Computed values

With r²SCAN+rVV10, we obtain for the reaction CH3O3S* + H2O → MeSO3H + OH* at a full inhibitor layer of methanesulfonic acid (bound by MeSO3H + OH* → CH3SO3* + H2O; 3.4 per nm²) on amorphous SiO2 surface with an OH density of 4.1 nm⁻² (supercell area of 1.45 nm²) (remark: this method missed its lab check on layers' densities and losses; one patch of a glass that a learned potential made; the slab has a lower form) an activation energy from the adsorbed state of 0.90 eV, a transition-state energy referenced to the reactants at infinite separation of 0.30 eV, an adsorbed-product state energy with respect to the isolated reactants of -0.33 eV, an E(separated products) − E(separated reactants) of 0.47 eV, an overall energy change from isolated reactants to isolated products (with annealing of the surface) of 0.24 eV and an energy required to desorb the gaseous product of 0.80 eV. With ωB97M-V//r²SCAN+rVV10 with a CCSD(T) cluster correction, we obtain for the etch step (*Ge)(*Si)SiCl2 + Cl2(g) → (*Si)SiCl3 + *GeCl (Cl2 breaking the Si-Ge back bond; once the site has reacted with 1 Cl2; Ge in place of one of the site's Si neighbours) on Si(100)-(2×1), with one Cl on each dimer atom (1.18 nm² cell) (remark: r2SCAN+rVV10 missed its lab check on barriers; a lower path may exist; includes the strain of a crowded layer) an activation barrier relative to the adsorbed state of 0.64 eV, an energy of the TS referenced to the separated reactants of 0.40 eV, a reverse activation energy of 2.88 eV and an effective barrier, defined as the largest rise from any state to a later state of 0.64 eV.